DFT results

Task: estimate the HSE06 ΔSCF on r2SCAN geometries result for N_S in 2H-moly disulfide (P63/mmc) (2H polytype, at the measured lattice, charge -1, atom: S with 3 Mo at 2.41 Å and 1 N at 2.74 Å, 2.7 Å from the defect) (remark: such values missed their lab check, which had only other elements).
Answer: ΔBE(S 2p) vs. defect-free bulk -0.60 eV

Task: estimate the PBEsol ΔSCF on r2SCAN geometries result for S_Si-F_i in diamond cubic elemental silicon (Fd-3m) (charge +1, atom: S with 3 Si at 2.29 to 2.30 Å and 1 F at 2.46 Å, part of the defect) (remark: such values missed their lab check, which had only other elements; one k-point can split like atoms by about 0.3 eV; less sure, as charge may have moved towards the hole).
Answer: S 2p core-level binding energy shift relative to substitutional S on the Si site in charge state 0 0.14 eV

Q: What does r2SCAN ΔSCF give for S_O-S_O in α-quartz silicon(IV) oxide (charge +2, atom: S with 1 S at 2.13 Å and 2 Si at 2.21 to 2.32 Å, part of the defect) (remark: such values missed their lab check, which had only other elements; less sure, as charge may have moved towards the hole)?
A: The S 2p core-level binding energy shift relative to substitutional S on the O site in charge state 0 is 4.15 eV and the final-state component of the S 2p CLS (vs. S_O with q = 0) is -0.63 eV.

Task: estimate the HSE06 ΔSCF on r2SCAN geometries result for S_O-Li_i in wurtzite zinc monoxide (P63mc) (charge +1, atom: S with 4 Zn at 2.25 to 2.27 Å and 1 Li at 2.57 Å, part of the defect) (remark: such values missed their lab check, which had only other elements).
Answer: S 2p core-level binding energy shift relative to substitutional S on the O site in charge state 0 0.57 eV